Computed values

1. tetragonal YCu4 in I4/mmm, (001)-oriented surface, d_slab = 4.4 Å: BEEF-vdW (remark: doubtful: it includes the strain energy of another functional's geometry) surface energy γ 1.1 J/m²
2. trigonal RaCa2Sb2 in P-3m1, (11-20)-oriented surface, d_slab = 10.3 Å: HISS+SOC computed Eg (direct) 1.827 eV
3. BaAu6Ge in R-3m, (11-20) surface, 10.2 Å film: DFT-r2SCAN work function Φ 4.6 eV
4. Ca3Ag2 in P4/mbm: DFT-HSE06 computed bandgap energy 0.0 eV
5. tetragonal Ti2Ag in I4/mmm, Cu_Ti, 1 in every 18 substituted: PET-OMat-S (machine-learned potential) ΔE_sub 0.7 eV
6. orthorhombic YTaO4 in Pmn2_1, (100)-oriented surface, d_slab = 7.1 Å: r2SCAN+rVV10 surface energy γ 1.2 J/m²
7. tetragonal La2ZnIn in P4/mmm, (110)-oriented surface, d_slab = 10.6 Å: rev-vdW-DF2 (remark: doubtful: it includes the strain energy of another functional's geometry) surface energy γ 0.9 J/m²
8. tetragonal Mg4Au3Ga in P4/mmm: BEEF-vdW near-Fermi-level density of states (DOS, window half-width ≈ 0.4 eV) 0.282 states/eV per atom
9. monoclinic Sc3AsTe in P2_1/m, (100)-oriented surface, d_slab = 19.2 Å: DFT-PBEsol work function Φ 2.7 eV
10. YAu8Al2 in C2/m: BLYP near-Fermi-level density of states (DOS, window half-width ≈ 0.4 eV) 0.286 states/eV per atom
11. rhombohedral ZnInAsSe in R3m: DFT-HSE06 computed bandgap energy 1.0 eV
12. orthorhombic Nb2PdPtGe2 in Pmc2_1: DFT-PBEsol polycrystalline longitudinal sound velocity 5.175 km s⁻¹, aggregate shear-wave velocity VS 2.488 km s⁻¹, ΘD (elastic) 333.0 K
13. orthorhombic Ni3Sn2Sb in Cmcm, (110)-oriented surface, d_slab = 5.9 Å: DFT-r2SCAN computed bandgap energy 0.0 eV
14. rhombohedral Hf2Mo3Cr in R-3m: DFT-r2SCAN a-axis lattice constant 5.292 Å, unit-cell edge length c 12.69 Å
15. rhombohedral Ti4Ru in R-3m: DFT-PBEsol volume per atom 15 Å³/atom
16. tetragonal Co2NiAl3 in P4/mmm, V_Al^× (next to 4 Co and 4 Ni), relative to the pure elements, supercell of 24 atoms: vdW-DF-cx (remark: doubtful: it includes the strain energy of another functional's geometry) ΔEf 2.8 eV
17. tetragonal CsCo2P2 in I4/mmm: DFT (LDA) (remark: doubtful: it includes the strain energy of another functional's geometry) formation energy from the elements -0.6 eV/atom
18. tetragonal Bi2O2Te in I4/mmm, Se_O, 1 in every 10 substituted: r2SCAN+D3(BJ) ΔE_sub 3.2 eV
19. Co3TlInO8 in Cm: DFT-r2SCAN average distance from In to its 6 nearest neighbors 2.199 Å, average distance from Tl to its 6 nearest neighbors 2.262 Å
20. tetragonal FeCo3Pt4 in I4/mmm, Ir_Co (next to 4 Co and 8 Pt), 1 in every 12 substituted: DFT-PBEsol ΔE_sub 0.4 eV
21. tetragonal V5Al3 in I4/mmm, (100)-oriented surface, d_slab = 9.1 Å: DFT-r2SCAN average nearest-neighbour interatomic distance 2.559 Å, geometric slab thickness excluding atomic radii 7.638 Å, minimum distance between any two atoms 2.474 Å
22. monoclinic ZrTeS4 in P2/m, 2D slab, 3-layer stack: HISS+SOC conduction band minimum below the vacuum level 4.7 eV
23. vacancy-ordered double perovskite K2TiCl6 in Fm-3m, (111)-oriented surface, d_slab = 11.2 Å: TM conduction band minimum below the vacuum level 4.5 eV
24. Cd4Hg2SSe5 in R3, Al substituting for Hg (site 1 of 2), 1 in 4: r2SCAN+D3(BJ)-ATM ΔE_sub -0.9 eV
25. monoclinic Au2SiSb5Se6 in Cm, pair in the far arrangement: DFT-PBEsol a-axis lattice constant 22.21 Å, b lattice parameter 7.814 Å, unit-cell edge length c 8.095 Å, shortest Si···Si pair distance d_min 5.108 Å
26. monoclinic Mn2Ir2Ni5 in C2/m: DFT-PBEsol total magnetic moment per atom 0.6 μ_B/atom
27. rhombohedral RhCoPt2 in R-3m, (11-20)-oriented surface, d_slab = 8.1 Å: HSEsol (remark: doubtful: it includes the strain energy of another functional's geometry) surface energy γ 2.3 J/m²
28. rhombohedral NiCu2Sn4 in R-3m: DFT-PBEsol compression modulus 91 GPa
29. monoclinic CsCo3O6 in C2/m, (010)-oriented surface, d_slab = 8.4 Å: DFT-PBEsol work function Φ 5.0 eV
30. ZrMnGe, film, in (001) orientation,, thickness t ≈ 14 Å (ordered-cell indices): HSEsol total magnetic moment per atom 0.9 μ_B/atom
31. cubic Ta3W5 in Im-3m: rev-vdW-DF2 (remark: doubtful: it includes the strain energy of another functional's geometry) ΔE_mix vs. Im-3m W and Im-3m Ta -101.8 meV atom⁻¹
32. hexagonal ScAuSn in P6_3mc, (10-10)-oriented surface, d_slab = 3.9 Å: HSEsol work function Φ 4.4 eV